Simulation summary

HSE gives GaAgSr₂ (space group Amm2) a density of electronic states g(E) within roughly 0.2 eV on either side of the Fermi level of 0.666 states/eV per atom and an average band velocity magnitude at E_F of 4.892 10⁵ m/s. r2SCAN+SOC predicts that a sheet of ZrCl (space group P-3m1) (3 layers) has a density of electronic states g(E) within roughly 0.2 eV on either side of the Fermi level of 0.541 states/eV per atom. HSE predicts that the (11-20) surface of SrY2S3 (space group P-3m1) (7.9 Å film) has a density of electronic states g(E) within roughly 0.2 eV on either side of the Fermi level of 0.392 states/eV per atom. r²SCAN predicts that the Ni₇Fe₂ (0001) surface (space group P-31m) (12.0 Å thin film) has a density of electronic states g(E) within roughly 0.2 eV on either side of the Fermi level of 0.857 states/eV per atom, a DOS spin polarization near E_F of -67.21 % and a highest spin moment of any atom of 3.027 Bohr magnetons.